[GGA-PBEsol] Cd2Zn5S7 (R3m): orientationally averaged effective hole mass (harmonic average) = 0.438 m0